1. BiIn<sub>2</sub>P (110) surface (I-42d): r2SCAN+rVV10 E<sub>vac</sub> − E<sub>VBM</sub> 4.8 eV
2. AsBiS<sub>3</sub> (100) surface (Pna2<sub>1</sub>): r²SCAN E<sub>vac</sub> − E<sub>VBM</sub> 5.3 eV